DFT results

According to mBEEF, orthorhombic FeSnPb (space group Ima2) has a D(E) averaged from about 0.2 eV below to about 0.2 eV above E_F of 0.519 states/eV per atom, a spin polarization near the Fermi level of -15.03 % and a maximum spin magnetic moment on a single atom of 2.487 μ_B.
According to r2SCAN meta-GGA, tetragonal HfAg3 (space group P4/nmm) has a D(E) averaged from about 0.2 eV below to about 0.2 eV above E_F of 0.388 states/eV per atom.
According to rev-vdW-DF2, Hf2ZrSe3Te3 (space group P3m1) has a D(E) averaged from about 0.2 eV below to about 0.2 eV above E_F of 0.255 states/eV per atom.
According to HISS, tetragonal CuFeBi (space group P4/nmm) (-0.8% uniaxial strain along [001]) has a D(E) averaged from about 0.2 eV below to about 0.2 eV above E_F of 0.214 states/eV per atom, a spin polarization near the Fermi level of 15.47 % and a maximum spin magnetic moment on a single atom of 3.046 μ_B.
According to DFT (PBEsol), hexagonal PtMn7 (space group P-6m2) (on the lattice of PtNi7) (remark: doubtful) has a D(E) averaged from about 0.2 eV below to about 0.2 eV above E_F of 1.170 states/eV per atom and a maximum spin magnetic moment on a single atom of 0.945 μ_B.
At the r²SCAN+rVV10 level, cubic Mn3Sn (space group Fm-3m) (remark: not the ground state) shows a D(E) averaged from about 0.2 eV below to about 0.2 eV above E_F of 0.777 states/eV per atom, an average Fermi velocity of 3.871 10⁵ m/s, a spin polarization near the Fermi level of -53.97 %, a maximum spin magnetic moment on a single atom of 3.920 μ_B and an energy difference ΔE with respect to the P63/mmc phase of 109.1 meV atom⁻¹. Measurements on Mn3Sn (phase not stated) find an ordered moment of 3 μB (for Mn, approximate, non-collinear 120 degree order).
At the DFT (PBEsol) level, tetragonal FeCo3 (space group P4/mmm) shows a D(E) averaged from about 0.2 eV below to about 0.2 eV above E_F of 1.056 states/eV per atom, a spin polarization near the Fermi level of -72.33 % and a maximum spin magnetic moment on a single atom of 2.660 μ_B.
According to TASK, tetragonal Ta3MoC4 (space group I4/mmm) has a D(E) averaged from about 0.2 eV below to about 0.2 eV above E_F of 0.372 states/eV per atom.
According to DFT-LDA, Fe2Si (space group P-3m1) (-1.6% uniaxial strain along [0001]) has a D(E) averaged from about 0.2 eV below to about 0.2 eV above E_F of 0.630 states/eV per atom, a spin polarization near the Fermi level of 37.79 %, a maximum spin magnetic moment on a single atom of 2.396 μ_B, a magneto-crystalline anisotropy energy per atom (positive values indicate an easy axis) of -0.054 meV atom⁻¹, an E_MCA/V (easy axis positive) of -0.863 MJ/m³ and a μ_orb of the most magnetic element of 0.014 μ_B.
At the WC level, Nb4C3P (space group R-3m) shows a D(E) averaged from about 0.2 eV below to about 0.2 eV above E_F of 0.438 states/eV per atom.
At the r2SCAN meta-GGA level, tetragonal Rh4CuAl5 (space group P4/mmm) (+2.4% biaxial strain in the (001) plane) (remark: doubtful) shows a D(E) averaged from about 0.2 eV below to about 0.2 eV above E_F of 0.321 states/eV per atom.
According to BEEF-vdW, NiAs-type IrSn (space group P6_3/mmc) (-0.75% biaxial strain in the (11-20) plane) has a D(E) averaged from about 0.2 eV below to about 0.2 eV above E_F of 0.418 states/eV per atom, an average Fermi velocity of 7.304 10⁵ m/s, an energy relative to the unstrained structure of 1.485 meV atom⁻¹ and a ⟨σ_∥⟩ (tension positive) of -1.465 GPa.